## FeSi-type PdGa
DFT (r2SCAN) results
share of sunlight that a flat surface absorbs: 42 %
plasmonic quality −ε1/ε2 at 633 nm: 0.00
reflectance at 633 nm: 56 %
transmittance of daylight through a film 10 nm thick: 17 %
contrast of the reflectance between polarisations at 633 nm: 0 points
ratio of the second-greatest to the greatest of the three principal plasma energies: 1

## S-phase MgCuAl₂
DFT (r2SCAN) results
share of sunlight that a flat surface absorbs: 31 %
plasmonic quality −ε1/ε2 at 300 nm: 1.80
reflectance at 300 nm: 76 %
transmittance of daylight through a film 10 nm thick: 13 %
contrast of the reflectance between polarisations at 300 nm: 6 points
ratio of the second-greatest to the greatest of the three principal plasma energies: 0.98

## YBiTe2 in Cmcm
DFT (r2SCAN) results
share of sunlight that a flat surface absorbs: 49 %
plasmonic quality −ε1/ε2 at 633 nm: 0.00
reflectance at 633 nm: 51 %
contrast of the reflectance between polarisations at 633 nm: 18 points

## Mg₉Pd₂Pb in P4/mmm, #123
DFT (r2SCAN) results
share of sunlight that a flat surface absorbs: 21 %
plasmonic quality −ε1/ε2 at 532 nm: 1.57
reflectance at 532 nm: 80 %
transmittance of daylight through a film 10 nm thick: 20 %

## CrB-type VB
DFT (r2SCAN) results
share of sunlight that a flat surface absorbs: 43 %
plasmonic quality −ε1/ε2 at 450 nm: 0.00
reflectance at 450 nm: 47 %
contrast of the reflectance between polarisations at 450 nm: 6 points

## YMg₂S₃ in C2/m, #12
DFT (r2SCAN) results
share of sunlight that a flat surface absorbs: 70 %
transmittance of daylight through a film 200 nm thick: 6 %

## LiMg2Pd in Fm-3m
DFT (r2SCAN) results
share of sunlight that a flat surface absorbs: 18 %
plasmonic quality −ε1/ε2 at 633 nm: 3.35
reflectance at 633 nm: 87 %
transmittance of daylight through a film 10 nm thick: 55 %
contrast of the reflectance between polarisations at 633 nm: 0 points
ratio of the second-greatest to the greatest of the three principal plasma energies: 1

## RuZnSn₄ in I4/mcm, #140
DFT (r2SCAN) results
share of sunlight that a flat surface absorbs: 42 %
plasmonic quality −ε1/ε2 at 633 nm: 0.00
reflectance at 633 nm: 59 %
transmittance of daylight through a film 10 nm thick: 12 %
contrast of the reflectance between polarisations at 633 nm: 9 points
mean ε2 of the transitions between bands from 800 to 2500 nm: 26.2

## RaInSn4 in P6/mmm
r²SCAN+rVV10 results
share of sunlight that a flat surface absorbs: 29 %
plasmonic quality −ε1/ε2 at 633 nm: 0.52
reflectance at 633 nm: 68 %
transmittance of daylight through a film 10 nm thick: 23 %
contrast of the reflectance between polarisations at 633 nm: 31 points
ratio of the second-greatest to the greatest of the three principal plasma energies: 1

## CaMgAl₄ in F4̄3m, #216
DFT (r2SCAN) results
share of sunlight that a flat surface absorbs: 25 %
plasmonic quality −ε1/ε2 at 300 nm: 1.58
reflectance at 300 nm: 72 %
transmittance of daylight through a film 10 nm thick: 15 %
contrast of the reflectance between polarisations at 300 nm: 0 points

## Sc₂Au₂Sn in P4/mbm, #127
DFT (r2SCAN) results
share of sunlight that a flat surface absorbs: 38 %
plasmonic quality −ε1/ε2 at 633 nm: 0.00
reflectance at 633 nm: 60 %
transmittance of daylight through a film 10 nm thick: 18 %
contrast of the reflectance between polarisations at 633 nm: 2 points
ratio of the second-greatest to the greatest of the three principal plasma energies: 0.45

## Nb₂BN in Cmcm, #63
DFT (r2SCAN) results
share of sunlight that a flat surface absorbs: 44 %
plasmonic quality −ε1/ε2 at 532 nm: 0.00
reflectance at 532 nm: 46 %
transmittance of daylight through a film 10 nm thick: 25 %
contrast of the reflectance between polarisations at 532 nm: 13 points
ratio of the second-greatest to the greatest of the three principal plasma energies: 0.86

## L12 MnZn3 in Pm-3m
DFT (r2SCAN) results
share of sunlight that a flat surface absorbs: 38 %
plasmonic quality −ε1/ε2 at 532 nm: 0.15
reflectance at 532 nm: 60 %
transmittance of daylight through a film 10 nm thick: 16 %
contrast of the reflectance between polarisations at 532 nm: 1 points

## BaSrNi4P4 in P4/mmm
DFT (r2SCAN) results
share of sunlight that a flat surface absorbs: 44 %
plasmonic quality −ε1/ε2 at 633 nm: 0.29
reflectance at 633 nm: 44 %
transmittance of daylight through a film 10 nm thick: 54 %
contrast of the reflectance between polarisations at 633 nm: 29 points
ratio of the second-greatest to the greatest of the three principal plasma energies: 1

## YRh3C in Pm-3m
DFT (r2SCAN) results
share of sunlight that a flat surface absorbs: 47 %
plasmonic quality −ε1/ε2 at 633 nm: 0.00
reflectance at 633 nm: 51 %
transmittance of daylight through a film 10 nm thick: 15 %
contrast of the reflectance between polarisations at 633 nm: 0 points
ratio of the second-greatest to the greatest of the three principal plasma energies: 1

## Sc2NiPt in Fm-3m
DFT (r2SCAN) results
share of sunlight that a flat surface absorbs: 39 %
plasmonic quality −ε1/ε2 at 800 nm: 1.48
reflectance at 800 nm: 74 %
transmittance of daylight through a film 10 nm thick: 52 %